First-principles data

When hole transport in magnesium molybdenum nitride Mg3MoN4 (space group Pmn2_1, orthorhombic) is calculated with HSE06+SOC, the thermopower S with 1e+18 carriers/cm³ at 600 K is 793 μV/K, the thermopower S with 1e+19 carriers/cm³ at 600 K is 594 μV/K, the thermopower S with 1e+20 carriers/cm³ at 600 K is 397 μV/K and the thermopower S with 1e+21 carriers/cm³ at 600 K is 210 μV/K.
When n-type carriers in calcium magnesium molybdenum oxide Ca2MgMoO6 (space group P2_1/c, monoclinic) is calculated with HSE06+SOC, the thermopower S with 1e+18 carriers/cm³ at 600 K is -741 μV/K, the thermopower S with 1e+19 carriers/cm³ at 600 K is -543 μV/K, the thermopower S with 1e+20 carriers/cm³ at 600 K is -350 μV/K and the thermopower S with 1e+21 carriers/cm³ at 600 K is -176 μV/K.